{"formula": "reaction Ru(CH3)Cp(CO)2* + O* → Ru(CH2)Cp(CO)2* + OH* on Ru(0001) precovered with 10.1 O per nm²", "case": "supercell area of 1.59 nm²", "xc": "RPBE//rev-vdW-DF2", "remark": "the barrier may be too high, as the path starts above the reactants' lowest state; the clean surface's cell may differ in width; it binds differently on the clean surface", "ΔΔE_TS (covered − clean, each vs. gas phase) [eV]": 1.84}